crystal & space group & case & theory & remark & DOS near E$_F$ (about ±0.2 eV) [states/eV per atom] \\
\hline
Lu2Ni2In & P4/mbm & (100) surface, 10.8 Å film & HISS+SOC & doubtful & 0.378 \\